Simulation summary

Within DFT-HSE06, the (010) face of orthorhombic Cu7Zn2Ga2 [Imm2] (t_film = 10.8 Å) is found to have a calculated electronic band gap of 0.00 eV. The (101) face of tetragonal YV2Al4 [I4/mmm] (t_film = 8.2 Å) was studied in PBEsol+DMFT, where its largest long-lived d-shell local moment in the paramagnetic state equals 0.953 μB, its maximum equal-time d-shell moment equals 2.166 μB and its quasiparticle mass enhancement equals 1.527. The neutral point defect K_Na in tetragonal KNaMg2P2 [P4mm] (24-atom supercell, elemental reference states) was studied in PBEsol+D3(BJ) (remark: doubtful: it includes the strain energy of another functional's geometry), where its E_f equals -0.45 eV. Within DFT-PBEsol, the (010) surface of NaO [Immm] (12.1 Å film) is found to have an ionization potential (IP) of 3.73 eV. A (010) film of CaO3 (about 9 Å thick) was studied in DFT-r2SCAN, where its calculated electronic band gap equals 3.00 eV. The point defect W_Zr in cubic ZrNbCo4 [F-43m] (substituted fraction x = 1/4) was studied in DFT-r2SCAN, where its a equals 6.830 angstrom, its mean distance between the dopant and its 16 nearest neighbours equals 2.813 angstrom and its relative variation of the volume per atom equals -1.239 %. Within DFT-r2SCAN, the (11-20) surface of CoCu6Al [R-3m] (4.0 Å film) is found to have an electronic density of states near the Fermi level (within about 0.2 eV) of 0.413 states/eV per atom, an electron spin polarization in an energy window around E_F of -13.59 % and a largest atomic spin magnetic moment of 1.892 μB. CdZnS2 [Pna21] was studied in WC, where its calculated minimum vertical band gap equals 1.392 eV. hexagonal Ta2RuCo3 [P63/mmc] was studied in DFT-PBEsol, where its electronic density of states near the Fermi level (within about 0.4 eV) equals 1.195 states/eV per atom, its electron spin polarization in an energy window around E_F equals -5.27 % and its largest atomic spin magnetic moment equals 0.301 μB. monoclinic KCdFBr2 [P21/m] was studied in DFT-HSE06, where its V/N equals 29.5 Å^3/atom. The point defect W_V (site 1 of 2) in orthorhombic TaV3Mo4 [Pmmm] (substituted fraction x = 1/12) was studied in PET-OMat-S (machine-learned potential), where its substitutional energy equals 0.00 eV. The (100) face of orthorhombic Ba6Mg2In [Fmmm] (t_film = 12.1 Å) was studied in HSEsol, where its work function equals 2.56 eV. Within DFT-PBEsol, monoclinic SbIn3S6 [P21/m] is found to have an effective mass of electrons of 0.36 m_e. monoclinic Sc3RhGaAl2SnGe [Pm] was studied in DFT-r2SCAN, where its average distance from Ge to its 9 nearest neighbors equals 2.790 angstrom and its average distance from Sn to its 9 nearest neighbors equals 2.886 angstrom. tetragonal Zr2TiGeO8 [I-4] was studied in PBE0, where its calculated largest energy gap near the Fermi level equals 5.768 eV and its calculated energy of the lowest unoccupied state relative to the highest occupied state equals 5.768 eV. The point defect Ag_In (site 1 of 2) in triclinic Pd3InAs [P1] (substituted fraction x = 1/6) was studied in rev-vdW-DF2 (remark: doubtful: it includes the strain energy of another functional's geometry), where its substitutional energy equals 1.15 eV. Within PBEsol+DMFT, the (110) face of tetragonal CoPtNi2 [P4mm] (t_film = 5.5 Å) is found to have a calculated electronic band gap of 0.00 eV. Within DFT-HSE06, the (010) face of monoclinic HfAu5 [C2/m] (t_film = 7.9 Å) is found to have a calculated electronic band gap of 0.00 eV. trigonal LaIrCoO6 [P312] was studied in DFT-PBEsol, where its electronic density of states near the Fermi level (within about 0.4 eV) equals 0.611 states/eV per atom, its electron spin polarization in an energy window around E_F equals -10.79 % and its largest atomic spin magnetic moment equals 0.819 μB. PdNiSn2 [P-3m1] was studied in optB86b-vdW (remark: doubtful: it includes the strain energy of another functional's geometry), where its E_f equals -0.41 eV atom⁻¹. Within r2SCAN+rVV10, the (010) face of orthorhombic NiIn2 [Fddd] (t_film = 7.0 Å) is found to have a specific surface energy of 1.07 J m⁻². Within DFT-HSE06, orthorhombic KRbMnF5 [Pmmm] (remark: doubtful: two programs disagree under PBEsol) is found to have an a of 4.148 angstrom. Within SOGGA, the neutral point defect W_Mn in cubic VWMoMn [F-43m] (32-atom supercell, elemental reference states) (remark: doubtful: the cells may be in different spin or electronic states, so their differences needn't come from the stated change) is found to have an E_f of 0.28 eV. The point defect Sb_Si (next to 4 Si) in tetragonal SnGe2Si5 [I-42m] (substituted fraction x = 1/25) was studied in DFT-r2SCAN, where its substitutional energy equals 1.22 eV. The point defect Ti_Ta (site 2 of 3) in monoclinic Ta6NbN7 [Pm] (substituted fraction x = 1/12) was studied in PET-MAD-S 1.6 (machine-learned potential), where its substitutional energy equals -1.50 eV. Within PET-OMat-S (machine-learned potential), Cr3CN [Cmcm] is found to have a bulk modulus K of 300 GPa. monoclinic Y4Sc3GaC4O4 [Pm] was studied in DFT-HSE06, where its calculated electronic band gap equals 1.30 eV. rhombohedral Cd2AlBiO6 [R3] was studied in r2SCAN+D3(BJ)-ATM, where its calculated largest energy gap near the Fermi level equals 1.990 eV and its calculated energy of the lowest unoccupied state relative to the highest occupied state equals 1.285 eV. Within DFT-HSE06, tetragonal MoNi2Zn [P4/mmm] (remark: doubtful: it includes the strain energy of another functional's geometry) is found to have an E_f of -0.05 eV atom⁻¹. Within DFT-PBEsol, a (101) film of Mn2Co4Ga2C (about 8 Å thick (on the ordered crystal's own axes), with Ni for the outermost Co) is found to have a magnetic moment of 0.80 μB per atom. The neutral point defect V_In (site 1 of 2) in rhombohedral CsLaIn2Br6 [R3] (30 atoms per supercell) was studied in DFT (LDA) (remark: doubtful), where its total magnetization of the cell equals 0.000 μB and its largest atomic spin magnetic moment equals 0.000 μB. Within HISS, the neutral point defect Ni_Ti in orthorhombic TiNiSi (24 atoms per supercell) is found to have an electronic density of states near the Fermi level (within about 0.4 eV) of 0.346 states/eV per atom.